DFT (PBEsol) gives the (11-20) surface plane of SnGe2SeTe2 (space group P3m1) (6.3 Å thick film) an E_vac − E_VBM of 4.64 eV.
DFT (PBEsol) gives a thin film exposing the (100) face of LaGaO3 (~8 Å thick, outermost O replaced by Se) an E_vac − E_VBM of 5.88 eV.
DFT (PBE) gives the (001) surface of scheelite-type YVO4 (space group I41/a) (5.7 Å film) an E_vac − E_VBM of 7.33 eV.
DFT (PBEsol) predicts that the (11-20) surface of GaAl2N3 (space group P3m1) (4.7 Å film) has an E_vac − E_VBM of 5.36 eV.
PBE+D3 predicts that an atomically thin sheet of gamma-InSe (space group R3m) (thickness 1 layer) has an E_vac − E_VBM of 6.00 eV.
DFT (LDA) gives an atomically thin sheet of molybdomenite (PbSeO3) (thickness 1 layer) an E_vac − E_VBM of 6.25 eV.
PBE+D3 predicts that an atomically thin sheet of InGaSSe (space group R3m) (thickness 1 layer) (remark: doubtful) has an E_vac − E_VBM of 5.87 eV.
MS2 predicts that an atomically thin sheet of PbO has an E_vac − E_VBM of 4.97 eV.
DFT (PBE) gives the (100) surface of AlB2N3 (space group I-4m2) (8.1 Å film) an E_vac − E_VBM of 5.35 eV.
DFT (PBEsol) predicts that the (100) surface plane of α-CdSO4 (6.5 Å thick film) has an E_vac − E_VBM of 7.66 eV.
DFT (r2SCAN) gives the (11-20) surface plane of Al2NP (space group R3m) (5.2 Å thick film) an E_vac − E_VBM of 5.40 eV.
DFT (PBE) gives a neutral Se-on-Te antisite (next to 2 Bi and 1 Sc) in a sheet of BiScSeTe2 (calculated in a cell of 20 atoms) (remark: doubtful) an E_vac − E_VBM of 5.36 eV.